Computed values

free-standing (101̄0) film of hexagonal La₂O₃, space group P-3m1, 5 cation layers thick, hkl relative to a 3.9 Å × 3.9 Å × 6.1 Å cell, unpassivated
functional: HSE06 on r2SCAN+rVV10 geometries
remark: this method missed its lab check; the k-mesh can miss a band edge
ionisation energy (from the bulk band edge, face with the higher vacuum level): 6.34 eV
ionisation energy (from the bulk band edge, face with the lower vacuum level): 6.31 eV

amorphous SiO2 with 4.1 OH per nm², band of the antisymmetric Si-O stretch of OH bonded to Si (mixed with the bend of OH bonded to Si; one mode per cell) at the reacting site before the step O-H* + (O)2Hf(C5H5)(NMe2)* → (O)3Hf(C5H5)* + HNMe2 (earlier: HfCp(NMe2)3 binds at O-H and loses NMe2 as HNMe2, then the grafted group loses NMe2 as HNMe2 to another O-H), 1.5 nm² cell
functional: DFT-PBEsol
remark: such values missed their lab check in r2SCAN+rVV10; one small patch, and a learned potential made the glass
harmonic wavenumber: 1031 cm-1